Computed values

formula & symmetry & case & theory & remark & result & lab value \\
\hline
HfZrO4 & Cmmm & Si on Zr's site & DD-RSH-CAM & - & ZPL energy for electron capture by the +1 charge state 4.57 eV; relaxation energy for electron capture in charge state +1 1.68 eV; avg. phonon energy (e⁻ capture at q = +1) 54 meV; lower bound on the HR factor for electron capture at charge +1 30.8; classical barrier for electron capture by multiphonon emission at a center of charge +1 1.25 eV; free-to-bound emission peak (radiative electron capture, initial q = +1) 2.90 eV & - \\
Mg2ZnP2 & P3m1 & Eu on Zn's site & r²SCAN with HSE06 band edges & - & E(+1/0) - E$_{VBM}$ 0.51 eV; E$_{CBM}$ - E(+1/0) 1.14 eV & - \\
Ti5B6 & Cmmm & (010) surface, ending in Ti over B and B & r²SCAN & - & WF 3.7 eV & - \\
Y$_7$Au$_2$Te$_2$ (010) surface & Imm2 & outermost layer half a plane of YTe$_2$, subsurface Y & r²SCAN & - & WF 3.5 eV & - \\
IrSbP (010) surface & P2$_1$/c & outermost layer P, subsurface Sb & r²SCAN & - & surface energy γ 1.4 J/m2 & - \\
MgHgSi2As4 & I-4 & (001) surface, ending in half a plane of As over MgSi, from the bulk band edges & r²SCAN & - & electron affinity (EA) 4.4 eV & - \\
wurtzite AlN & - & $\mathrm{Zr_{Al}}$–$\mathrm{V_{Al}}$ & r²SCAN & - & lowest energy found relative to the nearest-neighbour configuration for defects 4.37 Å apart in charge state -2 0.97 eV & - \\
Li3PS4 & Pmn21 & (010) surface, ending in Li2S2 over PS, from the bulk band edges & HSE & - & electron affinity (EA) 2.8 eV & - \\
Bi$_2$Mg$_4$O$_9$ & P$\bar{3}$c1 & $\mathrm{V_{O}}$ defect, site 12g at 0.03 0.37 0.92 & HSE & further charges may be stable & E(+2/+1) - E$_{VBM}$ 1.09 eV; E$_{CBM}$ - E(+2/+1) 1.76 eV; E(+1/0) - E$_{VBM}$ 1.57 eV; E$_{CBM}$ - E(+1/0) 1.28 eV & - \\
alpha-GeTe & R3m & interstitial F, in the growth that favours it most & r²SCAN+rVV10 with HSE06 band edges & further charges may be stable & formation energy in the +1 charge state with the Fermi level at the valence band maximum 1.39 eV; formation energy in the -1 charge state with the Fermi level at the valence band maximum 1.41 eV & - \\
CaMgGe & Pnma & Al on Mg's site & HSE & further charges may be stable & E(+1/0) - E$_{VBM}$ 0.28 eV; E$_{CBM}$ - E(+1/0) 0.01 eV & - \\
Ba$_4$YCo$_3$O$_{12}$ & C2/m & - & r²SCAN & - & d$_{NN}$(Co–O) 1.81 Å; d$_{NN}$(Y–O) 2.19 Å; d$_{NN}$(Ba–O) 2.88 Å & - \\
zinc-blende MgSe & F$\bar{4}$3m & $\mathrm{O_{Se}}$ defect & r²SCAN+rVV10 with HSE06 band edges & - & luminescence band width at 300 K for capture of an electron by the defect with charge +1 0.40 eV & - \\
2H-WS2 & P63/mmc & interstitial Ru & r²SCAN+rVV10 with HSE06 band edges & - & E$_{ZPL}$ (hole capture, initial charge -1) 0.82 eV; E$_{rel}$ (h⁺ capture at q = -1) 0.11 eV; average phonon energy ⟨ħω⟩ for hole trapping at a defect of charge -1 43 meV; lower bound on the electron–phonon coupling strength (Huang–Rhys S) for hole capture at defect charge -1 2.6; classical NMP hole-capture barrier (initial charge state -1) 1.12 eV; peak photon energy emitted if hole capture by the -1 charge state is radiative 0.71 eV & - \\
Li$_3$NbO$_4$ & I$\bar{4}$3m & $\mathrm{W_{Nb}}$ defect & HSE & - & E$_{ZPL}$ (hole capture, initial charge 0) 4.33 eV; E$_{rel}$ (h⁺ capture at q = 0) 1.22 eV; average phonon energy ⟨ħω⟩ for hole trapping at a defect of charge 0 83 meV; lower bound on the electron–phonon coupling strength (Huang–Rhys S) for hole capture at defect charge 0 14.6; classical NMP hole-capture barrier (initial charge state 0) 1.98 eV; peak photon energy emitted if hole capture by the 0 charge state is radiative 3.11 eV & - \\
BaCe$_2$FeS$_5$ (213) surface & I4/mcm & outermost layer BaFeS, subsurface Ce, from the bulk band edges & r²SCAN & - & VBM depth below vacuum 3.5 eV & - \\
C6H5O7PSSn2 & P-1 & - & r²SCAN+rVV10 & - & d$_{NN}$(H–O) 0.97 Å; d$_{NN}$(H–C) 1.08 Å; smallest carbon–carbon separation d$_{min}$ 1.39 Å; d$_{NN}$(O–S) 1.46 Å; d$_{NN}$(P–O) 1.52 Å; d$_{NN}$(Sn–O) 2.12 Å & - \\
YTiAs (001) surface & P4/nmm & outermost layer Y, subsurface As & r²SCAN & - & WF 2.6 eV & - \\
ceria (CeO2) & Fm-3m & Ce vacancy & r²SCAN with HSE06 band edges & - & E(+4/+3) - E$_{VBM}$ 0.86 eV; E$_{CBM}$ - E(+4/+3) 2.65 eV; E(+3/+1) - E$_{VBM}$ 1.25 eV; E$_{CBM}$ - E(+3/+1) 2.26 eV; E(+1/0) - E$_{VBM}$ 1.27 eV; E$_{CBM}$ - E(+1/0) 2.24 eV & - \\
SrCaMo2O8 & I-4m2 & (101) surface, ending in Sr over 2 O, from the bulk band edges & r²SCAN & - & VBM depth below vacuum 6.1 eV & - \\
YPS$_4$ & I4$_1$/acd & $\mathrm{Ce_{Y}}$ defect, site 8b at 0 0.25 0.12 & r²SCAN with HSE06 band edges & - & number of unpaired electrons (q = +1) 0.00; number of unpaired electrons (q = 0) 1 & - \\
NpSi (001) surface & Cmcm & outermost layer Si, subsurface 2 Np & r²SCAN & - & WF 4.0 eV & - \\
Sr$_4$MoO$_6$ (11$\bar{1}$) surface & C2/c & outermost layer Sr$_2$O$_2$, subsurface Sr & r²SCAN+U & - & calculated band gap energy at the crystal face 1.51 eV & - \\
Cs$_2$LiCo(CN)$_6$ (110) surface & Fm$\bar{3}$m & outermost layer 2 N, subsurface 2 C, from the bulk band edges & r²SCAN & - & electron affinity (EA) 3.2 eV & - \\
LiBaAs & P-6m2 & Mg on Li's site, in the growth that favours it most & r²SCAN+rVV10 with HSE06 band edges & - & formation energy in the +1 charge state with the Fermi level at the valence band maximum -0.60 eV; formation energy in the 0 charge state with the Fermi level at the valence band maximum 0.35 eV; formation energy in the -1 charge state with the Fermi level at the valence band maximum 2.15 eV & - \\
Ce$_2$PtIn$_8$ & P4/mmm & dilute Nb impurity & r²SCAN & it replaces Pt; with a chemical potential of -2.02 eV for the replaced atom & enthalpy of solution from the pure element 0.52 eV & - \\
Ni5O8 & C2/m & - & r²SCAN+U & - & total magnetic moment per atom 0.0 μB per atom & - \\
LaTa$_3$O$_9$ & Pnma & $\mathrm{Ta_{i}}$ defect & r²SCAN with HSE06 band edges & further charges may be stable & E(+5/+3) - E$_{VBM}$ 2.82 eV; E$_{CBM}$ - E(+5/+3) 1.48 eV & - \\
huntite-type YAl$_3$(BO$_3$)$_4$ (10$\bar{1}$1) surface & - & outermost layer O, subsurface O and Al and, on the other side, outermost layer O, subsurface O and B & r²SCAN & - & avg. surface energy γ$_s$ 1.01 J/m2; energy of occupied surface states above the valence band maximum 1.04 eV; directionally averaged mean tensile surface stress f 3.1 N/m & - \\
larnite (Ca$_2$SiO$_4$) & - & $\mathrm{Nd_{Ca}}$ defect, site 4e at 0.02 0.0 0.3 & r²SCAN with HSE06 band edges & - & E$_{ZPL}$ (hole capture, initial charge 0) 5.75 eV; E$_{rel}$ (h⁺ capture at q = 0) 1.35 eV; average phonon energy ⟨ħω⟩ for hole trapping at a defect of charge 0 66 meV; lower bound on the electron–phonon coupling strength (Huang–Rhys S) for hole capture at defect charge 0 20.4; classical NMP hole-capture barrier (initial charge state 0) 3.59 eV; peak photon energy emitted if hole capture by the 0 charge state is radiative 4.40 eV & - \\
calcium titanate-type MgAl$_2$O$_4$ & - & $\mathrm{Mg_{i}}$ defect & r²SCAN with HSE06 band edges & further charges may be stable & number of unpaired electrons (q = +2) 0.00; number of unpaired electrons (q = +1) 1 & - \\
chalcopyrite CdSnP$_2$ (103) surface & - & outermost layer half a plane of P, subsurface Sn, P and Cd, from the bulk band edges & r²SCAN+rVV10 & - & electron affinity (EA) 4.3 eV & CdSnP2 (chalcopyrite, I-42d): electron affinity = 4.41 eV \\